Simulation summary

At the r2SCAN ΔSCF on r2SCAN+rVV10 geometries level, a C atom (in C9H16HfN2; bonded to 2 H, N and Hf) of the adsorbed product of the step O-Hf(C5H5)(NMe2)2* + O → O-Hf(C5H5)(NMe2)(NMeCH2)* + OH (earlier: HfCp(NMe2)3 binds at O-H and loses NMe2 as HNMe2) on HfO₂(1̄11) (monoclinic, hydroxylated, 2.3 terminal OH nm⁻² + 2.3 bridging OH nm⁻²) (adsorbed at a surface density of 0.76 × 10¹⁴ per cm²) (remark: not checked against measurements; the product may have lower forms) shows a carbon 1s binding energy relative to that of C bonded to 3 H and one N in cyclopentadienyl tris(dimethylamino)hafnium vapour of -1.20 eV, an initial-state contribution to the C 1s core-level shift relative to C bonded to 3 H and N in gas-phase HfCp(NMe2)3 of 0.76 eV and a final-state term of ΔEB(C 1s) relative to C bonded to 3 H and N in gaseous Hf(C5H5)(NMe2)3 of -1.96 eV.
According to r2SCAN ΔSCF on r2SCAN+rVV10 geometries, a C atom (in C10H24N3O3W; bonded to N and 3 C; one of 2 alike) of the adsorbed product of the step O-W(NtBu)2(NMe2)* + O3 → O-W(NtBu)2(NMeCH2-OOOH)* (earlier: W(NtBu)2(NMe2)2 binds at O-H and loses NMe2 as HNMe2) on OH-terminated α-cristobalite SiO₂(101) bearing 4.9 single Si–OH groups per square nanometer (adsorbed at a surface density of 0.61 × 10¹⁴ per cm²) (remark: not checked against measurements; the product may have lower forms) has a core-level C 1s binding-energy shift (relative to C bonded to N and 3 C in gaseous W(NtBu)2(NMe2)2) of 0.36 eV, an initial-state part of the C 1s shift (relative to C bonded to N and 3 C in gaseous W(NtBu)2(NMe2)2) of 0.86 eV and a final-state (screening) part of the C 1s shift (relative to C bonded to N and 3 C in gaseous W(NtBu)2(NMe2)2) of -0.50 eV.